Calculated properties

- orthorhombic (Pca2_1) Hf0.5Zr0.5O2(001) ferroelectric capacitor with Ti-terminated TiN(111) electrodes at zero bias, 8 cation planes thick, ordered alloy, rock-salt TiN strained to fit the film, abrupt single-domain model, polarization counted from cubic fluorite, with Sc in place of all the outermost cations and 1/2 O removed for each outermost cation at its top interface: RPBE on r²SCAN+rVV10 geometries (remark: not checked against measurements) net energy change on reversing the polarization from down to up -0.50 J m⁻²
- wurtzite Al0.67Sc0.33N(0001) film sandwiched between two Mo(110) electrodes under short-circuit boundary conditions, 8 cation planes thick, ordered alloy with zigzag chains of the rarer cation, bcc Mo strained to fit the film, single domain, with Ti in place of the metal of the electrode's first plane at its top interface: RPBE on r²SCAN+rVV10 geometries (remark: not checked against measurements; an interface reacted; an energy is sensitive to the k-mesh) net energy change on reversing the polarization from down to up 1.01 J m⁻²